Calculated properties

optB88-vdW//rev-vdW-DF2 run on reaction NiCl2(g) + H2O(g) → Ni(s) + 1/2 O2(g) + 2 HCl(g) (remark: this method missed its lab check, putting depositions too far uphill) finished: ΔE_elec of reaction = 1.11 eV, free energy of reaction, ΔG_r, at 200 °C and a partial pressure of 1 bar for each gas = 0.82 eV, free energy of reaction, ΔG_r, at 300 °C and a partial pressure of 1 bar for each gas = 0.79 eV, free energy of reaction, ΔG_r, at 400 °C and a partial pressure of 1 bar for each gas = 0.76 eV